With r2SCAN+rVV10//rev-vdW-DF2, we obtain for the reaction Ru(acac)2(CO)2* → Ru(acac)(CO)2* + acac* on Al/Ru-terminated RuAl(110) (acac: acetylacetonate) (remark: the same calculation in rev-vdW-DF2 missed its lab check; DFT didn't follow the whole path; the slab's lower magnetic state isn't used) an activation energy (E<sub>a</sub>) relative to the adsorbed reactant state of 0.80 eV and an E<sub>a</sub>,app (from the gas-phase reactant) of -2.89 eV. Calculations on the reaction HCN* → CH* + N* on Ir(111) precovered with 3.9 N per nm² (1.03 nm² cell) with RPBE//rev-vdW-DF2 (remark: the barrier may be too high, as the path starts above the reactants' lowest state; the layer rearranges into a higher form than its reference, and a lower one may exist) yield an activation energy (E<sub>a</sub>) relative to the adsorbed reactant state of 1.50 eV, an activation energy of the reverse reaction from the separately adsorbed products of 1.62 eV and a ΔE<sub>TS</sub> relative to the clean surface (gas-phase reference for both) of 0.81 eV. Calculations on the elementary step CH<sub>3</sub>N(CH<sub>3</sub>)CH<sub>2</sub>CHN(CH<sub>3</sub>)CH<sub>3</sub>* + * → CH<sub>3</sub>N(CH<sub>3</sub>)CH<sub>2</sub>CH* + N(CH<sub>3</sub>)<sub>2</sub>* on Al-terminated NiAl(100) with rev-vdW-DF2 (remark: this method missed its lab check) yield an activation energy (E<sub>a</sub>) relative to the adsorbed reactant state of 0.80 eV. With rev-vdW-DF2, we obtain for 1,3-CHD* → cyclo[CH<sub>2</sub>CHCHCHCHCH]* + H* on the Pt(111) surface (chd: 1,3-cyclohexadiene) (remark: this method missed its lab check) an activation energy (E<sub>a</sub>) relative to the adsorbed reactant state of 0.64 eV and an E<sub>a</sub>,app (from the gas-phase reactant) of -1.79 eV. Calculations on the elementary step Rh(hfac)(CO)<sub>2</sub>* → Rh(CF<sub>3</sub>C(O)CC(CF<sub>3</sub>)O)(CO)<sub>2</sub>* + H* on CH<sub>3</sub>-precovered Rh(111) (2.5 CH<sub>3</sub>/nm²) (1.57 nm² cell, hfac: hexafluoroacetylacetonate) with optB88-vdW//rev-vdW-DF2 (remark: the same calculation in rev-vdW-DF2 missed its lab check on clean surfaces' barriers; the search may have missed a lower arrangement of the layer) yield an activation energy (E<sub>a</sub>) relative to the adsorbed reactant state of 1.38 eV, an E<sub>a</sub>,app (from the gas-phase reactant) of -2.28 eV and a ΔE<sub>TS</sub> relative to the clean surface (gas-phase reference for both) of -0.36 eV. With r2SCAN+rVV10//rev-vdW-DF2, we obtain for the reaction SiH4* → SiH3* + H* on Co/Si-terminated CoSi(100) precovered with 1.3 iPr-amd per nm² (1.56 nm² cell, iPr-amd: N,N'-diisopropylacetamidinate) (remark: the same calculation in rev-vdW-DF2 missed its lab check on clean surfaces' barriers; it may split as it lands; the saddle has no imaginary mode on a rigid slab; the saddle is mainly another motion than the bond's breaking; the slab's lower magnetic state isn't used) an activation energy (E<sub>a</sub>) relative to the adsorbed reactant state of 0.06 eV. With rev-vdW-DF2, we obtain for scission of surface-bound Hf(HCl)NCl<sub>3</sub> into surface-bound HfNCl<sub>3</sub> and HCl on the Hf/N termination of HfN(100) (remark: this method missed its lab check; freeing the products takes more than this barrier; only an estimate, as no saddle converged; a reactant or product has no intact minimum) an activation energy (E<sub>a</sub>) relative to the adsorbed reactant state of 0.30 eV. Calculations on the surface dissociation step CH<sub>3</sub>N* + * → CH<sub>2</sub>N* + H* on Co/Si-terminated CoSi<sub>2</sub>(110) with RPBE//rev-vdW-DF2 yield an activation energy (E<sub>a</sub>) relative to the adsorbed reactant state of 1.41 eV. Calculations on the reaction N2H4* → 2 NH2* on Mo(110) precovered with 5.3 Cl per nm² (1.12 nm² cell) with r2SCAN+rVV10//rev-vdW-DF2 (remark: the same calculation in rev-vdW-DF2 missed its lab check on clean surfaces' barriers; the layer rearranges into a higher form than its reference, and a lower one may exist) yield an activation energy (E<sub>a</sub>) relative to the adsorbed reactant state of 0.37 eV, an activation energy of the reverse reaction from the separately adsorbed products of 2.79 eV and a ΔE<sub>TS</sub> relative to the clean surface (gas-phase reference for both) of 0.26 eV. With RPBE//rev-vdW-DF2, we obtain for cyclo[CH(SiI<sub>2</sub>)CHCHCHCH]* → (Cp)* + SiI<sub>2</sub>* on the Si/Ti-terminated C54-TiSi<sub>2</sub>(131) surface (axes a < b < c) an activation energy (E<sub>a</sub>) relative to the adsorbed reactant state of 0.63 eV. Calculations on the reaction Ru(CH2CHCHCH2)(PhEt)* → Ru(CH2CHCHCH2)* + PhEt* on Ru(10-11) (PhEt: ethylbenzene) with rev-vdW-DF2 (remark: this method missed its lab check; an adsorbate's ring lies on the surface, and has nearly left its metal) yield an activation energy (E<sub>a</sub>) relative to the adsorbed reactant state of 0.12 eV. With optB88-vdW//rev-vdW-DF2, we obtain for the surface step SiIN(C(CH<sub>3</sub>)(NCH<sub>3</sub>))(CH<sub>3</sub>)* → Me-amd* + SiI* on the Ni/Si-terminated NiSi(010) surface (axes b < a < c) (Me-amd: N,N'-dimethylacetamidinate) (remark: the same calculation in rev-vdW-DF2 missed its lab check; the barrier may be too low, as DFT didn't follow the whole path) an activation energy (E<sub>a</sub>) relative to the adsorbed reactant state of 0.22 eV. Calculations on *CHNH → *HCN + *H on Ni<sub>2</sub>Al<sub>3</sub>(10-11) (Al-terminated) with r2SCAN+rVV10//rev-vdW-DF2 (remark: the same calculation in rev-vdW-DF2 missed its lab check) yield an activation energy (E<sub>a</sub>) relative to the adsorbed reactant state of 2.00 eV. Calculations on the reaction SiH3Cl* → SiH3* + Cl* on Si-terminated tetragonal WSi2(112) precovered with 6.4 Br per nm² (1.24 nm² cell) with optB88-vdW//rev-vdW-DF2 (remark: the same calculation in rev-vdW-DF2 missed its lab check on clean surfaces' barriers; the surface itself rearranges; the layer has a lower arrangement that the search missed; the layer rearranges into a higher form than its reference, and a lower one may exist) yield an activation energy (E<sub>a</sub>) relative to the adsorbed reactant state of 1.81 eV. With rev-vdW-DF2, we obtain for the reaction AlH(CH3)2* → Al(CH3)2* + H* on Al-terminated Al3Ti(110) precovered with 10.0 Cl per nm² (1.4 nm² cell) (remark: this method missed its lab check on clean surfaces' barriers; the surface itself rearranges; an adsorbed state may be short-lived; the layer has a lower arrangement that the search missed; the barrier may be far too high, as the path may not begin at the reactant's lowest pose; the saddle has no imaginary mode on a rigid slab; may include a further rebuilding of the surface) an activation energy (E<sub>a</sub>) relative to the adsorbed reactant state of 0.41 eV. With r2SCAN+rVV10//rev-vdW-DF2, we obtain for the reaction MoH2Cp2* → MoHCp2* + H* on Si-terminated tetragonal MoSi2(112) precovered with 3.0 (Cp) per nm² (1.65 nm² cell) (remark: the same calculation in rev-vdW-DF2 missed its lab check on clean surfaces' barriers; the search may have missed a lower arrangement of the layer) an activation energy (E<sub>a</sub>) relative to the adsorbed reactant state of 0.74 eV.